According to r²SCAN+rVV10 on rev-vdW-DF2 geometries, an ordered monolayer of the thiol C11H24S (R-SH → RS* + ½ H2, R = undecyl) on bare Cu(100) (4.51 molecules per nm², 2 per cell) (remark: not checked against measurements) has a WF of the uncoated surface of 4.65 eV.